NbRuP(001) surface in #62, 10.7 Å thick film by DFT (r2SCAN) → calculated E_gap 0.00 eV
PbZnTe2 in #156, two-dimensional structure, layer count 2 by DFT (LDA) → calculated E_gap 0.68 eV
Cu2ZrS3 in P21/m, sheet, 2 layers by rVV10 (remark: doubtful: the cells may differ in a second way, such as a distortion that only some of them made, so their differences needn't come from the stated change) → calculated E_gap 0.53 eV
Ru6Pt in R-3m, (10-11) surface, 9.3 Å film by r2SCAN+SOC → calculated E_gap 0.00 eV
Mg2NF(110) surface in #141, 8.9 Å thick film by HSEsol → calculated E_gap 1.92 eV
zirconium germanate (ZrGeO4) in #125 by HISS → calculated E_gap 6.38 eV
Ti3Ru2Cu in #123 by hybrid DFT (HSE06) → calculated E_gap 0.00 eV
indium phosphide (InP) in #136 by HSE12s → calculated E_gap 1.56 eV; vs lab value: InP (cubic (-43m), F-43m): band gap 1.35 eV